Simulation summary

According to MGGAC, C3H9ClSi (No. 11) (+1.8% shear strain between [001] and [010]) has a calculated band gap of 7.1 eV.
At the GGA-PBEsol level, CuBGeS4 (No. 82) shows an elastic constant C33 of 104.2 GPa, an elastic constant C44 of 55.70 GPa, a Poisson's ratio (Hill average) of 0.268, a longitudinal speed of sound in a polycrystal of 5.616 km/s, a transverse speed of sound in a polycrystal of 3.162 km/s and an elastic Debye temperature of 403.2 K.